First-principles data

Compound; Case; Functional; Remark; Result
amorphous HfO₂ film surface with an areal OH density of 6.7/nm²; "reaction [C2H2N3]* + HfCp(NMe2)3 → NMe2* + [C2H2N3]Hf(C5H5)(NMe2)2* (HfCp(NMe2)3 = (cyclopentadienyl)tris(dimethylamido)hafnium) at a full inhibitor layer of 1,2,4-triazole (bound by triazole + OH* → C2H2N3* + H2O; 4.2 per nm²), simulation cell cross-section 1.19 nm²"; optB88-vdW//r²SCAN+rVV10; "not checked against measurements; one patch of a glass that a learned potential made"; reaction energy (from the separated reactants to the adsorbed products) -0.73 eV
pristine (100) surface of TiN; "reaction [C4H9S]* + SiH3(NSi2H6) → NSi2H6* + [C4H9S]SiH3 at a full inhibitor layer of butanethiol (bound by BuSH → C4H9S* + ½ H2; 5.6 per nm²), less one molecule per cell,, simulation cell cross-section 1.78 nm²"; optB88-vdW//r²SCAN+rVV10; "not checked against measurements; its electronic state is in doubt; other bonds change too; the reference layer relaxed to a lower form"; reaction energy (from the separated reactants to the adsorbed products) 0.32 eV
amorphous SiO₂ film surface with an areal OH density of 4.1/nm²; "reaction O-H* + HfCl4 → O-HfCl3* + HCl at a full inhibitor layer of phenylphosphonic acid (bound by PhPO3H2 + OH* → PC6H6O3* + H2O; 3.4 per nm²), simulation cell cross-section 1.45 nm²"; ωB97M-V//r²SCAN+rVV10; "not checked against measurements; a surface atom is drawn up, over an unknown barrier; one patch of a glass that a learned potential made; the slab has a lower form"; reaction energy (from the separated reactants to the separated products) -0.83 eV
clean Ru(0001); "reaction Ru(tmm)(CO)3 → Ru(tmm)(CO)2* + CO* (Ru(tmm)(CO)3 = tricarbonyl(trimethylenemethane)ruthenium) at a full inhibitor layer of (3-aminopropyl)triethoxysilane (bound by APTES → SiC9H22NO3* + ½ H2; 1.3 per nm²), simulation cell cross-section 1.57 nm²"; rev-vdW-DF2//r²SCAN+rVV10; "not checked against measurements; the inhibitors move aside, over an unknown barrier"; reaction energy (from the separated reactants to the adsorbed products) -2.84 eV
clean W(110); "reaction Hf(NEtMe)4 → C12H31HfN4* + H* (by C-H scission; Hf(NEtMe)4 = tetrakis(ethylmethylamido)hafnium) at a full inhibitor layer of aniline (bound by aniline → C6H6N* + ½ H2; 2.7 per nm²), simulation cell cross-section 1.48 nm²"; rev-vdW-DF2//r²SCAN+rVV10; "not checked against measurements; a product has no bond to the surface, and might desorb"; reaction energy (from the separated reactants to the adsorbed products) -0.14 eV
clean Cu(111); "reaction HfCp2Me2 → Hf(C5H5)2Me* + Me* (HfCp2Me2 = bis(cyclopentadienyl)dimethylhafnium) at a full inhibitor layer of 3-hexyne (bound by hexyne → C6H9* + ½ H2; 2.7 per nm²), simulation cell cross-section 1.48 nm²"; rev-vdW-DF2//r²SCAN+rVV10; "not checked against measurements; a product has no bond to the surface, and might desorb; the inhibitors move aside, over an unknown barrier"; reaction energy (from the separated reactants to the adsorbed products) 1.09 eV
clean Mo(110); "reaction [O]* + MoO2Cl2 → Cl* + [O]MoO2Cl* at a full inhibitor layer of pivalic acid (bound by tBuCOOH → C5H9O* + O* + ½ H2; 2.6 per nm²), simulation cell cross-section 1.54 nm²"; rev-vdW-DF2//r²SCAN+rVV10; "not checked against measurements; what leaves is a radical"; reaction energy (from the separated reactants to the separated products) 3.08 eV